DFT results

Within OFR2, TiMo3Al12 (Cm) (remark: doubtful: the average over energy may be far from the value at the Fermi level itself, and can even change the other way) is found to have an average DOS within approximately ±0.4 eV of the Fermi level of 0.382 states/eV per atom.
Within BEEF-vdW, the point defect Mn_Sn in Pd5SnSe (P4/mmm) (sublattice concentration 1/4) is found to have an average DOS within approximately ±0.4 eV of the Fermi level of 0.515 states/eV per atom, a near-EF spin polarization of -1.37 %, a total spin moment ms of the cell of 4.842 μB and a largest local magnetic moment (spin contribution) of 4.167 μB.
A neutral Ho vacancy in HoCu2Si2 (I4/mmm) (25-atom cell) was studied in DFT-PBEsol, where its average DOS within approximately ±0.4 eV of the Fermi level equals 0.982 states/eV per atom, its near-EF spin polarization equals -69.46 %, its total spin moment ms of the cell equals 14.66 μB and its largest local magnetic moment (spin contribution) equals 3.666 μB.
The point defect v_Pd× in V2Pd (Fd-3m) (simulation box of 24 atoms) was studied in hybrid DFT (HSE06), where its average DOS within approximately ±0.4 eV of the Fermi level equals 0.690 states/eV per atom.